When the gas-phase dissociative ionization e⁻ + SnMe3(SiCl3) → SnMe2(SiCl3) + CH3⁺ + 2 e⁻ is calculated with PBE0-D3(BJ)//ωB97X-D3(BJ) (remark: not checked against measurements), the thermochemical threshold energy at 0 K is 12.82 eV.
We ran PBE0-D3(BJ)//ωB97X-D3(BJ) on Co(CO)(NO)⁻ formation through loss of neutral PF3 in DEA to gaseous Co(CO)(NO)(PF3) (remark: not checked against measurements) and found that its thermochemical threshold energy at 0 K is -0.25 eV.
When the gas-phase electron-impact dissociative ionization e + CoClBr2 → CoClBr⁺ + Br + 2e is calculated with B2GP-PLYP-D3(BJ)//ωB97X-D3(BJ) (remark: not checked against measurements), the thermochemical threshold energy at 0 K is 11.94 eV.
When the ClNO + O⁺ + 2e⁻ channel in the electron ionization of gas-phase ClNO2 is calculated with ωB97M-V//ωB97X-D3(BJ) (remark: not checked against measurements; unsure, as CCSD(T) disagrees), the thermochemical threshold energy at 0 K is 16.80 eV.
When the gas-phase ion-pair formation e⁻ + GePhCl3 → GeCl3⁻ + Ph⁺ + e⁻ is calculated with PBE0-D3(BJ)//ωB97X-D3(BJ) (remark: not checked against measurements), the thermochemical threshold energy at 0 K is 8.12 eV.
We ran PBE0-D3(BJ)//ωB97X-D3(BJ) on the gas-phase dissociative ionization e⁻ + InMe(OtBu) → In(OtBu)⁺ + CH3 + 2 e⁻ (remark: not checked against measurements) and found that its thermochemical threshold energy at 0 K is 8.69 eV.
When the gas-phase dissociative ionization e⁻ + ZnEt2(PMe3) → ZnEt2 + PMe3⁺ + 2 e⁻ is calculated with B2GP-PLYP-D3(BJ)//ωB97X-D3(BJ) (remark: not checked against measurements), the thermochemical threshold energy at 0 K is 8.06 eV.
We ran ωB97M-V//ωB97X-D3(BJ) on the gas-phase dissociative electron attachment e⁻ + ZrCp(OH)3 → Zr(OH)3 + Cp⁻ (remark: not checked against measurements) and found that its thermochemical threshold energy at 0 K is 2.17 eV.
We ran CCSD(T)//ωB97X-D3(BJ) on the gas-phase ion-pair formation e⁻ + AuMe3 → AuMe2⁻ + CH3⁺ + e⁻ (remark: not checked against measurements) and found that its thermochemical threshold energy at 0 K is 8.80 eV.
When the NbH4 + H⁺ + 2e⁻ channel in the electron ionization of gas-phase NbH5 is calculated with PBE0-D3(BJ)//ωB97X-D3(BJ) (remark: not checked against measurements), the thermochemical threshold energy at 0 K is 15.91 eV.
When the H-loss channel forming CH2C(O)OH⁻ in DEA to gaseous AcOH (parent molecule: acetic acid) is calculated with B2GP-PLYP-D3(BJ)//ωB97X-D3(BJ) (remark: not checked against measurements), the thermochemical threshold energy at 0 K is 2.40 eV.
We ran ωB97M-V//ωB97X-D3(BJ) on the gas-phase dissociative electron attachment e⁻ + SiMeBr2 → SiMeBr⁻ + Br (remark: not checked against measurements) and found that its thermochemical threshold energy at 0 K is 1.60 eV.